r²SCAN+rVV10 run on freestanding (011)-oriented monoclinic Hf0.5Zr0.5O2 (P21/c) thin film with a thickness of 8 cation layers, alternate-plane Hf/Zr ordering, 3 O_ads (peroxo) per 38 Å² on each side (remark: not checked against measurements) finished: surface energy per unit area (mean of both faces, relative to the crystal and free O2 at 0 K) = 2.46 J m-2, total energy referenced to the bulk monoclinic (P21/c) crystal and isolated O2 molecules at T = 0 K = 720.8 meV per cation, energy change on O2 uptake by the bare film to form peroxide, per oxygen atom added (negative if favored) = 0.445 eV, absolute difference in E_vac between the top and bottom surfaces = 0.79 eV, ionisation energy minus that of the adsorbate-free film (taken from the bulk valence band edge, mean of both sides) = 1.77 eV